H adatom on Ru(0001) precovered with 7.9 O atoms per nm², lateral cell area: 1.02 nm²; rev-vdW-DF2 (remark: this method missed its lab check on clean surfaces); ΔE$_f$ (vs. H$_2$(g)) -0.21 eV; change in adsorption energy relative to the clean surface (positive = weaker binding) 0.41 eV